Computed values

## intermetallic Co<sub>3</sub>Ga(100) in Fm-3m, terminated by 2 Co, with CoGa beneath
r2SCAN results
work function: 4.19 eV

## Cu<sub>2</sub>Se<sub>3</sub> (copper selenide) in Fdd2, (100) surface plane, Cu-terminated, with Se beneath
r2SCAN results
work function: 4.91 eV

## SrPdPtBi2 in P21/m, (001) surface, ending in Pd over Bi
r2SCAN+rVV10 results
work function: 4.41 eV

## Rh8Zn5B4 in Cmmm, (110) surface, ending in Zn over B
r2SCAN results
work function: 4.29 eV

## SrAgGa6 in P4/mmm, (001) surface, ending in Sr over Ga
r2SCAN results
work function: 2.36 eV

## EuAl<sub>3</sub>B<sub>4</sub>O<sub>12</sub>(110) in C2, O-terminated, with O and Al beneath
r2SCAN results
work function: 6.83 eV

## MgGa2V3O8 in C2/m, (110) surface, ending in V over Ga
r2SCAN results
work function: 4.11 eV

## Eu<sub>2</sub>Co<sub>12</sub>P<sub>7</sub> (europium cobalt phosphide) in P-6, (10-10) surface plane, Co-terminated, with P and Eu beneath
r2SCAN results
work function: 3.34 eV

## Ti<sub>3</sub>MoN<sub>4</sub> (titanium molybdenum nitride) in Pm-3m, (210) surface plane, Ti<sub>2</sub>N<sub>2</sub>-terminated, with TiMoN<sub>2</sub> beneath
r2SCAN results
work function: 3.04 eV

## A15 Cr<sub>3</sub>Si(100), Cr-terminated, with Cr<sub>2</sub>Si beneath
r2SCAN results
work function: 3.50 eV
measured: Cr3Si (phase not stated): work function 3.23 eV (1400 K, thermionic emission)

## rock salt LaS(111) in Fm-3m, terminated by half a layer of La, with S beneath
r2SCAN+rVV10 results
work function: 2.86 eV
measured: LaS (phase not stated): work function 4.15 eV (1700 K, thermionic emission)

## Sc4C2As in Cmcm, (100) surface, ending in Sc4C2As over Sc4C2As
r2SCAN results
work function: 2.83 eV